Computed values

crystal & symmetry & system & theory & remark & result \\
\hline
Y₂GaSnGe & Cm, monoclinic & - & PBEsol & - & density of states within about 0.4 eV of the Fermi energy 0.499 states/eV per atom; shear modulus (VRH average) 36.71 GPa; modulus of elasticity (Hill average) 94.72 GPa; energy of mixing ΔE_mix (reference states: Y₂GaGe₂ and Y₂GaSn₂, both in space group Immm) 19.85 meV per atom; Poisson's ratio (Hill) 0.290; longitudinal wave speed cL in a polycrystal 4.409 km/s \\
Ta₃Nb₄N₇ & I4/mmm, tetragonal & substitutional B on the N site (site 4 of 4), 14.3% B substitution & r2SCAN-L & - & density of states within about 0.4 eV of the Fermi energy 0.401 states/eV per atom \\
Zr3TaSe7Te & Cm & - & OFR2 & - & density of states within about 0.4 eV of the Fermi energy 0.339 states/eV per atom \\
BaMnAl₃ & Pm3̄m, cubic & substitutional Ca on the Ba site, 1 out of 8 & r2SCAN+rVV10+SOC & - & density of states within about 0.4 eV of the Fermi energy 0.350 states/eV per atom \\
Hf2Ni2Si3 & P21/m & Ge substituting for Si (3-fold site), 1 in 12 & HSE06 & - & density of states within about 0.4 eV of the Fermi energy 0.269 states/eV per atom \\
Sc₉HfAl₂ & P4/mmm, tetragonal & neutral Sc vacancy defect (site 4 of 4), periodic cell with 24 atoms & r2SCAN & - & density of states within about 0.4 eV of the Fermi energy 1.212 states/eV per atom \\
TiAlIr₂Co₄ & Pmm2, orthorhombic & - & PBEsol & - & density of states within about 0.4 eV of the Fermi energy 1.247 states/eV per atom; spin polarization P close to the Fermi level -28.06 %; maximum local spin moment 1.102 μ_B \\
β′-Mg₉Si₅ & - & substitutional As on the Si site (site 1 of 3), 1 out of 10 & PBEsol & - & density of states within about 0.4 eV of the Fermi energy 0.219 states/eV per atom \\
HfRuFeGa & F4̄3m, cubic & neutral Hf-on-Ru antisite, periodic cell with 32 atoms & r2SCAN & doubtful & density of states within about 0.4 eV of the Fermi energy 0.538 states/eV per atom; spin polarization P close to the Fermi level -50.33 %; net spin magnetisation per cell 6.176 μ_B; maximum local spin moment 1.789 μ_B \\
Sc₄RhPdGa₂ & R3̄m, rhombohedral & substitutional Nb on the Sc site (next to 4 Ga, 3 Pd and 1 Rh), 1 out of 16 & r2SCAN & - & density of states within about 0.4 eV of the Fermi energy 0.565 states/eV per atom \\
ZrMoN₂ & R3̄, rhombohedral & neutral Mo vacancy defect (site 2 of 2), periodic cell with 48 atoms & r2SCAN & doubtful: a reported test of magnetic order or of stability may not show what is said of it & density of states within about 0.4 eV of the Fermi energy 0.318 states/eV per atom \\
Mg₃Hf₂ & R3̄m, rhombohedral & substitutional W on the Hf site, 1 out of 14 & PBEsol & - & density of states within about 0.4 eV of the Fermi energy 0.671 states/eV per atom \\
ScPd₁₄Ag & P4/mmm, tetragonal & neutral Pd vacancy defect (site 1 of 5), periodic cell with 32 atoms & HSE06 & - & density of states within about 0.4 eV of the Fermi energy 0.782 states/eV per atom \\
h-TiAl₂ & - & - & r2SCAN+D3(BJ)-ATM & - & density of states within about 0.4 eV of the Fermi energy 0.432 states/eV per atom \\
TaMo₃Ge₄Si₄ & Pm, monoclinic & - & r2SCAN & - & density of states within about 0.4 eV of the Fermi energy 0.203 states/eV per atom \\
Au₁₂Ge & Im3̄, cubic & substitutional Cu on the Au site, 8.33% Cu substitution & r2SCAN-L & - & density of states within about 0.4 eV of the Fermi energy 0.327 states/eV per atom \\